Calculated properties

## W<sub>3</sub>TaS<sub>6</sub>Te<sub>2</sub> (Imm2)
HSE06+D3(BJ) results
formation energy: -0.85 eV/atom

## Ti<sub>2</sub>Ni<sub>12</sub>Si<sub>7</sub> (P-3)
MACE-MPA-0 (machine-learned potential) results
volume: 12.1 Å³/atom

## CaPtSb<sub>2</sub> (P4/nmm), keeping the CaNiSb<sub>2</sub> lattice
rMS-RPBEl results
density of states within about 0.2 eV of the Fermi level: 0.461 states/eV per atom

## IrRhSi2 (P21/m), +0.5% biaxial strain in the (010) plane
OFR2 results
calculated band gap: 0.00 eV

## strontium pyroborate (Sr<sub>2</sub>B<sub>2</sub>O<sub>5</sub>) (Immm)
LDA results
mean electron effective mass: 0.53 m_e

## Pt<sub>3</sub>Sn (Pmmn)
r²SCAN results
formation energy: -0.29 eV/atom
lab value: Pt3Sn (phase not stated): formation enthalpy = -200 kJ/mol, or -0.52 eV/atom

## ferrous titanate (FeTiO<sub>3</sub>) (Pnma), keeping the CdTiO<sub>3</sub> lattice
HSE06 results
net magnetic moment: 0.80 μB/atom

## Ru<sub>3</sub>ZnSi<sub>2</sub> (P4/mmm), at p = 9 GPa
r²SCAN results
volume: 12.3 Å³/atom

## Cs<sub>2</sub>HfBr<sub>5</sub>I (I4mm)
HSE06 results
onset of strong absorption (10 per μm): 4.065 eV
reflectance at 589 nm: 10.68 %
refractive index at 589 nm: 1.971
extinction coefficient at 589 nm: 0.000
refractive index at 193 nm: 2.229
extinction coefficient at 193 nm: 0.327

## BaSrTl<sub>4</sub>Te<sub>4</sub> (P2/m)
MACE-MPA-0 (machine-learned potential) results
remark: doubtful: it includes the strain energy of another functional's geometry
formation energy: -0.88 eV/atom

## CdCr<sub>2</sub>VO<sub>6</sub> (R3), R3-ordered, unlike-pair fraction 12%
r2SCAN+rVV10 results
remark: doubtful: it includes the strain energy of another functional's geometry
formation energy: -2.25 eV/atom

## WFe<sub>3</sub>Ni<sub>4</sub> (I4/mmm), at p = 4 GPa
SevenNet-l3i5 (machine-learned potential) results
volume: 11.5 Å³/atom